Calculated properties

Within r²SCAN, an isolated Tc solute atom in AlB2-type zirconium diboride is found to have a solution energy of Tc on the Zr site of 0.42 eV, an enthalpy of solution of Tc substituting for Zr at the solubility limit of 1.84 eV and a Tc_Zr defect relaxation volume ΔV_rel of -5.8 Å3.